First-principles data

Crystal, Space group, Case, Theory, Remark, Result
Rb2AuCl, R-3m, "neutral Cl vacancy, 28-atom cell, from the pure elements", MACE-MPA-0 (machine-learned potential), -, formation energy 4.2 eV
Co₂Ni₃Al₂(100), C2/m, 3.7 Å thick film, HISS, "doubtful: the cells may be in different spin or electronic states, so their differences needn't come from the stated change", net magnetic moment 0.8 μB per atom
MgZn₂Cd₃S₂Se₄, Cm, -, DFT-PBEsol, -, volume 25 Å³ per atom
Cd₂ZnSeTe₂, Cm, "substitutional phosphorus on the selenium site (P(Se)), 1/6 substitution", PET-MAD-S 1.6 (machine-learned potential), -, substitution energy 1.4 eV
Pb6S5Te, P2/m, "Sb substituting for Te, 1 in 4", DFT-HSE06, doubtful: it includes the strain energy of another functional's geometry, substitution energy 1.5 eV
TiCo4Pt, F-43m, -, TM, doubtful, density of states within about 0.4 eV of the Fermi level 1.215 states/eV per atom; spin polarisation near the Fermi level -62.65 %; largest spin moment on one atom 1.604 μB
BiSb₃O₂S₄, Cm, -, DFT-PBEsol, -, calculated band gap 0.7 eV
ZnAl₄GeN₆, Cm, "substitutional carbon on the nitrogen site (C(N)) (site 4 of 4), 1/18 substitution", DFT-PBEsol, -, net spin moment of the cell 1 μB; largest spin moment on one atom 0.355 μB